Calculated properties

Within DFT (PBEsol), a neutral hydrogen interstitial in β1-K2UF6 (27-atom supercell) is found to have a total spin magnetic moment of the cell of 7 μ_B and a maximum local spin moment of 1.896 μ_B.
Within GAM, a neutral O vacancy (next to 2 Hf and 1 Ir) in Hf2WIrO8 (space group Cmmm) (24-atom cell) is found to have a total spin magnetic moment of the cell of 0.096 μ_B and a maximum local spin moment of 0.049 μ_B.
Substitutional nitrogen on the oxygen site (site 6 of 6) in ordered PbHf0.5Ti0.5O3 (space group P-1) (sublattice concentration 1/24) was studied in r2SCAN+rVV10, where its total spin magnetic moment of the cell equals 1 μ_B and its maximum local spin moment equals 0.678 μ_B.
Within MS0, a neutral O vacancy (site 2 of 3) in SrHfV2O8 (space group P-1) (36-atom cell) (remark: doubtful: the run may have ended in a false, metastable or unconverged electronic or spin state) is found to have a total spin magnetic moment of the cell of 0.000 μ_B and a maximum local spin moment of 0.000 μ_B.
A neutral zinc-on-tellurium antisite defect in CaZnTeO5 (space group C2/c) (32-atom supercell) was studied in PBEsol+U, where its total spin magnetic moment of the cell equals 4 μ_B and its maximum local spin moment equals 0.665 μ_B.
Within mTASK, substitutional silicon on the oxygen site (site 1 of 3) in Ta2O5 (space group Pmmn) (10% Si-doped) (remark: doubtful: the moment doesn't fit the electron count, so bands are partly filled on this k-mesh) is found to have a total spin magnetic moment of the cell of 0.878 μ_B and a maximum local spin moment of 0.235 μ_B.
Substitutional niobium on the silicon site in low cristobalite (SiO2) (25% Nb-doped) was studied in hybrid DFT (HSE06), where its total spin magnetic moment of the cell equals 1 μ_B.
Within r2SCAN+rVV10, substitutional tin on the arsenic site in Ba2MnAs2O8 (space group P-1) (sublattice concentration 1/4) is found to have a total spin magnetic moment of the cell of 9 μ_B and a maximum local spin moment of 4.176 μ_B.
Within PBEsol+SOC, Zn substituting for Pb in pyrite-type PbO2 (space group Pa-3) (25% Zn) is found to have a total spin magnetic moment of the cell of 2.016 μ_B, a maximum local spin moment of 0.285 μ_B and a largest single-atom μ_orb (magnitude) of 0.005 μ_B.
Within WC, a neutral sodium-on-cadmium antisite defect in Na2CdGeSe4 (space group I-4) (32-atom supercell) is found to have a total spin magnetic moment of the cell of 0.944 μ_B and a maximum local spin moment of 0.047 μ_B.
Within r2SCAN+D3(BJ), substitutional cadmium on the scandium site (site 2 of 2) in ScInGaN3 (space group P3m1) (sublattice concentration 1/6) (remark: doubtful) is found to have a total spin magnetic moment of the cell of 0.397 μ_B and a maximum local spin moment of 0.092 μ_B.
Within PBEsol+SOC, substitutional iron on the beryllium site in beta-BeO (sublattice concentration 1/16) is found to have a total spin magnetic moment of the cell of 3.999 μ_B, a maximum local spin moment of 3.415 μ_B and a largest single-atom μ_orb (magnitude) of 0.119 μ_B.
Within hybrid DFT (HSE06), substitutional arsenic on the sulfur site (site 2 of 4) in ordered Mg0.25Zn0.75S0.5Se0.5 (space group P3m1) (sublattice concentration 1/12) (remark: doubtful: the k-mesh, or the interpolation on it, may be too coarse) is found to have a total spin magnetic moment of the cell of 0.000 μ_B and a maximum local spin moment of 0.000 μ_B.
Substitutional arsenic on the germanium site in YFe2Ge2 (space group I4/mmm) (10% As-doped) was studied in MS-PBEl (remark: doubtful), where its total spin magnetic moment of the cell equals 8.027 μ_B.
Within DFT (PBEsol), substitutional cobalt on the gallium site in Mg2GaSbN4 (space group Pmn21) (sublattice concentration 1/4) is found to have a total spin magnetic moment of the cell of 4 μ_B and a maximum local spin moment of 2.516 μ_B.
Substitutional nitrogen on the oxygen site (site 6 of 6) in Sr2H3B5O11 (space group C2) (sublattice concentration 1/22) was studied in TM, where its total spin magnetic moment of the cell equals 1 μ_B and its maximum local spin moment equals 0.519 μ_B.